With PBE0-D3(BJ), we obtain for the gas-phase reaction Co(guan)3 → Co(guan)2 + guan (guan: N,N'-diisopropyl-2-dimethylamidoguanidinato) a shortest Co-N distance to the leaving ligand in the reactant of 1.959 Å, a longest Co-N distance to the leaving ligand in the reactant of 1.971 Å, a total Wiberg-Mayer bond order to the leaving ligand of 0.84, a Bader charge on the leaving ligand in the reactant of -0.45 e and an electronic dissociation energy to unrelaxed fragments of 319 kJ/mol.